Calculated properties

Within r2SCAN molecular dynamics, the recoil ejection of HfF from the surface of initially bare monoclinic HfO2(-111), then modified (O replaced by 2 F: 1.5 per nm²) (kick along the outward normal to the group HfF as a whole with ligands that it shared with its neighbours, which has 6 Hf-O and 1 F-Hf bonds to the surface and whose Hf lies 1.93 Å below the highest atom, 1.31 nm² cell at 0 K, one trajectory after a recoil of 25.41 eV, the departing fragment being the kicked atoms with any ligands that hung on them, less any that have broken away) is found to have a Δz(t = 231.02 fs) of the outgoing fragment of 6.53 Å.

The recoil ejection of SiF from the surface of Si(100)-(2×1), with one F on each dimer atom (kick 50° from the outward normal at a random open azimuth to the group SiF as a whole, which has 3 Si-Si bonds to the surface and whose Si lies 1.51 Å below the highest atom, 1.18 nm² cell at 0 K, one trajectory after a recoil of 7.925 eV, the departing fragment being the kicked atoms with any ligands that hung on them, less any that have broken away) was studied in r2SCAN molecular dynamics (remark: may be off, as the trajectory didn't conserve energy well), where its Δz(t = 15.67 fs) of the outgoing fragment equals 0.55 Å, its Δz(t = 31.3 fs) of the outgoing fragment equals 1.00 Å, its Δz(t = 60.36 fs) of the outgoing fragment equals 1.55 Å, its Δz(t = 96.18 fs) of the outgoing fragment equals 2.03 Å, its Δz(t = 148.48 fs) of the outgoing fragment equals 2.52 Å and its Δz(t = 194.25 fs) of the outgoing fragment equals 3.02 Å.